DFT results

We ran HSE06 on an O vacancy with added H near the interface of amorphous Al2O3 on amorphous In3GaZn2O8 (0.4 Å into the amorphous Al2O3 from interface 1) (remark: one site in one model) and found that its net spin polarization N↑ − N↓ in charge state +1 is 0.00 μB, its shortest bond distance from the H atom, to a neighbouring Al, charge state +1 is 1.64 angstrom and its intrinsic atomic orbital (IAO) partial charge of H in charge state +1 is -0.27 e. When a same-plane selenium divacancy in freestanding single-layer SnSe with the puckered structure is calculated with HSE06 (remark: such sites, shapes and spins missed their lab check), the total magnetic moment (spin only) in charge state +2 is 0.0 μB, the total magnetic moment (spin only) in charge state +1 is 1 μB, the total magnetic moment (spin only) in charge state 0 is 0.0 μB, the total magnetic moment (spin only) in charge state -1 is 1 μB and the total magnetic moment (spin only) in charge state -2 is 0.0 μB. We ran HSE06 on P_S in free-standing monolayer Janus 2H-MoSSe (remark: such sites, shapes and spins missed their lab check) and found that its total magnetic moment (spin only) in charge state -1 is 0.0 μB, its d_NN(P–Mo), q = -1 is 2.43 angstrom and its Bader charge on P (q = -1) is -0.46 e. When substitutional Ta on the B site (Ta_B) in freestanding monolayer h-BN is calculated with HSE06 (remark: such sites, shapes and spins missed their lab check), the total magnetic moment (spin only) in charge state +2 is 0.0 μB, the d_NN(Ta–N), q = +2 is 1.85 angstrom, the Bader charge on Ta (q = +2) is 2.44 e, the total magnetic moment (spin only) in charge state +1 is 1 μB, the d_NN(Ta–N), q = +1 is 1.87 angstrom and the Bader charge on Ta (q = +1) is 2.08 e. We ran r2SCAN+rVV10 on one B atom on free-standing monolayer h-BN with a single N vacancy (the relaxed defect's two sides differ, and one is called the upper, at the transition state for passing through) (remark: changing places with one of the sheet's atoms may be far easier) and found that its magnetic moment from the integrated net spin density is 0.00 μB. We ran HSE06 on a regular Si-Si bond with added NH near the interface of SiO2 on Si(001) (model 2) (1.9 Å into the Si from interface 1) (remark: one site in one model) and found that its net spin polarization N↑ − N↓ in charge state 0 is 0.00 μB. When an N dangling bond (backed by two Si) with added H near the interface of Si3N4 on Si(001) (0.1 Å into the Si from interface 2) is calculated with HSE06 (remark: one site in one model), the net spin polarization N↑ − N↓ in charge state 0 is 0.00 μB. We ran HSE06 on interstitial H near the interface of SiO2 on the polar faces of 4H-SiC (0.6 Å into the amorphous SiO2 from interface 1, the Si face, (0001), of 4H-SiC against SiO2, bonded to 1 Si at charge +1, bonded to 1 Si at charge -1) (remark: one site in one model) and found that its net spin polarization N↑ − N↓ in charge state 0 is 1 μB, its shortest bond distance from the H atom, to a neighbouring Si, charge state 0 is 1.484 angstrom, its intrinsic atomic orbital (IAO) partial charge of H in charge state 0 is -0.12 e and its highest Hirshfeld atomic spin density, on C, q = 0 is 0.65 μB.